DFT results

rev-vdW-DF2 gives N2 adsorbed on Al-terminated θ-CuAl2(001) (remark: the surface itself rearranges) a shortest bond from adsorbate N to surface Al of 1.87 Å and a N-N bond length within the adsorbate of 1.38 Å.

optB88-vdW//rev-vdW-DF2 gives the surface dissociation step CH3N(CH3)CH2CHN(CH2)CH3* + * → CH3N(CH3)CH2CN(CH2)CH3* + H* on Al/Co-terminated CoAl(110) (remark: not checked against measurements) a reaction energy (each species adsorbed separately) of -0.14 eV.

r2SCAN + T-matrix and Boltzmann transport gives the H_{i} defect in zinc-blende GeSi (modeled as ordered, q = -1 defects at 1E20/cm³, no phonon scattering by electrons or holes) (remark: this method missed its lab check on dopants that give free carriers; the real, disordered material conducts heat much less well) a mean phonon-defect scattering rate from the force-constant change alone (0.5 THz) of 0.0053 ns⁻¹, a mean phonon-defect scattering rate from the force-constant change alone (1 THz) of 0.092 ns⁻¹, a mean phonon-defect scattering rate from the force-constant change alone (1.5 THz) of 0.57 ns⁻¹, a mean phonon-defect scattering rate from the force-constant change alone (2 THz) of 2.9 ns⁻¹, a mean phonon-defect scattering rate from the force-constant change alone (3 THz) of 43 ns⁻¹ and a mean phonon-defect scattering rate from the force-constant change alone (4 THz) of 24 ns⁻¹.

r2SCAN on r2SCAN+rVV10 geometries predicts that La dopant on the Al sublattice at the (10-10)-plane 180° domain wall in wurtzite AlN (zigzag inversion domain wall IDB*, defect charge 0, one defect in every 93 Å² of wall plane) (remark: not checked against measurements; a deeper place may be missing) has a binding energy to the wall (positive if they attract) of 0.055 eV.

PBEsol ΔSCF on r2SCAN+rVV10 geometries predicts that a C atom (bonded to 3 H and C) of intact adsorbed EtCOOH on bare (001) surface of C54-TiSi2 (0.64 nm⁻² coverage) (remark: not checked against measurements; the thin slab distorts; the surface is metastable, as it has a lower form; a bond of the surface opens) has a core-level C 1s binding-energy shift (relative to C bonded to 3 H and C in gaseous EtCOOH, after adding the adsorbate-free surface's work function) of -1.78 eV.

DD-PBE0 on HSE06 geometries predicts that B on Si's site next to interstitial F in alpha-quartz SiO2 in P3221 (charge -1, spin 1/2, about C1 symmetry, nucleus: Si with 1 F at 1.64 Å and 4 O at 1.64 to 1.85 Å, 1.66 Å from the atom with the most spin) has a net spin on the atom (in its Voronoi cell) of -0.017 electrons.

r2SCAN+rVV10 gives 4-methylamino-3-penten-2-one adsorbed on hydroxylated α-Al2O3(0001), with 15.3 bridging OH per nm² (associative (non-dissociative) adsorption at 0.73 nm⁻²) a shortest hydrogen bond (O-H···O, from the surface's H to the acceptor) of 1.87 Å.

B3LYP-D4/C-PCM predicts that the first transition state in the aqueous cleavage of the Si-O bond of SiF3-OB(OH)2 (a cluster model of borosilicate glass) by water (helped by H3PO4) (3 further explicit waters, etchant at 1 mol/L, associative path; at this point: Si-O forms) has a Si-O distance (bond to the leaving group) of 1.608 Å, a magnitude of the imaginary frequency of 162 cm-1, a Si-O distance (forming bond) of 2.191 Å and an angle between the forming bond and the bond to the leaving group of 85 degrees.

ωB97M-V//ωB97X-D3(BJ) gives the gas-phase dissociation ZnEt2(NH3) → ZnEt(NH3) + C2H5 (remark: not checked against measurements) a bond dissociation energy at 0 K of 2.91 eV.

r²SCAN predicts that interstitial C in PtAl2 in Fm-3m (remark: a host atom left its site as it relaxed) has a relaxation volume (192-site supercell) of 9.8 Å³, a distance from the defect atom to the nearest Pt atom of 1.98 Å and a Bader charge of the C defect atom of -2.35 e.

binary-encounter-Bethe (BEB) theory on Hartree-Fock orbitals with an ωB97M-V threshold predicts that gaseous MoCpMe (name: (cyclopentadienyl)(methyl)molybdenum) (remark: not checked against measurements; Hartree-Fock's electronic state may differ from DFT's) has a peak total electron-impact ionization cross section of 19.9 Å² and an electron energy at the peak of the ionization cross section of 70 eV.

HSE gives the F_{i}-V_{Ga} associate in hexagonal GaN (charge -1, spin 1/2, about C1 symmetry, nucleus: Ga with 4 N at 1.91 to 1.96 Å, 1.91 Å from the atom with the most spin) (remark: the isotropic part lacks core polarization) an isotropic ⁶⁹Ga hyperfine coupling a of -102 MHz and an axial ⁶⁹Ga hyperfine coupling b (A∥ = a + 2b) of 1.10 MHz.

r2SCAN+rVV10 gives monoclinic (P21/c) ZrO2 with Y on 6.25% of the cation sites and Ta on 6.25% of the cation sites (stress-free, one quasi-random Zr28Y2Ta2O64 cell) a density of 6.086 g/cm³ and an effective polar phonon frequency of 343 cm-1.

HISS gives the Re_{Si} defect in beta-Si3N4 in P6_3/m, No. 176 (total magnetization (μB): 2 for q = -5, 1 for q = -6) (remark: an unsure charge correction; such values missed their lab check) a relaxation energy (charge -5, from the geometry of charge -6) of 0.76 eV, a Huang Rhys factor (charge -5, from the geometry of charge -6) of 13, an effective phonon energy (charge -5, along the -5/-6 configuration coordinate) of 47 meV, a relaxation energy (charge -6, from the geometry of charge -5) of 0.83 eV, a Huang Rhys factor (charge -6, from the geometry of charge -5) of 14 and an effective phonon energy (charge -6, along the -5/-6 configuration coordinate) of 49 meV.

RPBE-D3//r2SCAN+rVV10 predicts that the SiH3/Ge(100) adsorption system, bare p(2×2) substrate with buckled dimers (associative (non-dissociative) adsorption at 0.78 nm⁻²) (remark: the same calculation in r2SCAN+rVV10 missed its lab check) has an adsorption energy (negative if bound) of -2.07 eV.

harmonic transition-state theory on optB88-vdW//rev-vdW-DF2 gives OBO(ads) → BO(ads) + O(ads) on the Mo(110) surface (remark: the same calculation in rev-vdW-DF2 missed its lab check on barriers) a log10 of the forward rate constant in s⁻¹ (200 °C) of 6.9, a log10 of the forward rate constant in s⁻¹ (300 °C) of 7.9, a log10 of the forward rate constant in s⁻¹ (400 °C) of 8.7 and a log10 of the backward rate constant in s⁻¹ (300 °C, per site at unit coverages) of 3.0.

HSE06-D3(BJ)//r2SCAN+rVV10 gives the etch step Cl2(g) → Cl (held as an anion, near the surface but with no covalent bond to it) + Cl (on the site's own Si and its neighbour Si), with the surface's Si-Si (the named bond) parted (the first reaction of Cl2 near the Si-Si dimer bond of (*Si)2(*SiCl)SiCl) on Si(100)-(2×1), with one Cl on each dimer atom (1.18 nm² cell) (remark: not checked against measurements) an adsorption energy before reaction (negative if bound) of -0.19 eV and a reaction energy (from the separated reactants to the product) of -0.04 eV.

HSE06 on r2SCAN+rVV10 geometries gives a slab model of the orthorhombic Pbcn HfO2 (100) surface (free-standing, 6 cation layers) (indexing cell: 4.9 × 5.7 × 5.2 Å, in-plane lattice: relaxed, reference area: as cut, surfaces: bare) (remark: not checked against measurements; the k-mesh can miss a band edge) an electron affinity (from the bulk band edge, mean of both faces) of 2.59 eV.

r²SCAN predicts that L10 TiAl(111) under a thin melt-quenched Al2O3 layer (49 atoms/nm² layer, averaged over 2 samples, 111 Å² surface cell) (remark: not checked against measurements; a learned potential made the layer) has a fraction of reflected electrons that keep their in-plane wavevector of 0.34 and a fraction of electrons reflected into another band of 0.07.

r2SCAN+rVV10 predicts that wurtzite GaN with 16.7% In on the cation sublattice ((0001) growth plane, -2% biaxial strain, disorder represented by a single quasi-random Ga40In8N48 supercell) has a density of 6.540 g/cm³, an effective polar phonon frequency (perpendicular to c) of 561 cm-1 and an effective polar phonon frequency (along c) of 534 cm-1.

LDA + Kubo-Greenwood on PBEsol geometries predicts that randomly placed N vacancies in Mo2N in I41/amd (6.2 per 100 lattice sites, or 19% of the N sites, atoms at rest, averaged over directions) (remark: not checked against measurements; the perfect host distorts too; even the perfect host changes shape in PBEsol, so it may not keep this structure) has a residual resistivity of 67.7 μΩ cm and a residual resistivity per defect concentration of 11 μΩ cm per % of sites.

r²SCAN predicts that an O atom (bonded to 1 In and 2 Ga; to 2 In and 2 Ga without the defect; 3.03 Å from the defect) at an O vacancy holding one H (charge +1; as H on metal; the missing O was bonded to 1 In, 1 Ga and 2 Zn; nearest metals Zn at 1.7 Å, Zn at 1.8 Å, Ga at 2.1 Å, In at 3.0 Å and Zn at 3.2 Å) in amorphous InGaZnO4 (cooled at 3 K/ps) (remark: such values missed their lab check; a learned potential made the glass; includes a lasting rearrangement of the glass) has a quadrupole coupling C_Q of ¹⁷O of -5.37 MHz and a field-gradient asymmetry η of 0.68.

ωB97M-V//ωB97X-D3(BJ) gives the reactant complex of the gas-phase protolysis MoF5 + HCl → MoClF4 + HF (doublet) (remark: not checked against measurements) an enthalpy at 298 K relative to the separated reactants of -25.4 kJ/mol.

ωB97M-V//ωB97X-D3(BJ) predicts that the gas-phase dissociative ionization e⁻ + MoCl3(OtBu) → MoCl2(OtBu) + Cl⁺ + 2 e⁻ (remark: not checked against measurements) has a thermochemical threshold energy at 0 K of 16.33 eV.